CH3CH on the N/Ti-terminated (100) surface of TiN / RPBE//rev-vdW-DF2 (remark: the same calculation in rev-vdW-DF2 missed its lab check) / formation energy (against CH4(g) and H2(g)): 3.24 eV
InGaZnO4:Nb (R3m, 25% substitution on the In site, [Nb] = 3.1×10²¹ cm⁻³), crystal with Ga and Zn in separate layers, periodic array of neutral dopants, at the undoped r2SCAN lattice, site symmetry 3m / DFT (r2SCAN) (remark: not checked against measurements; another form is close in energy, and other methods may prefer it) / mean linear lattice strain if the cell were freed: 0.150 % / lattice strain along c if the cell were freed: -0.132 % / lattice strain perpendicular to c if the cell were freed: 0.291 % / linear lattice strain per dopant density: 0.49 Å³ / calculated change in the band gap from the dopants' lattice strain alone: -0.010 eV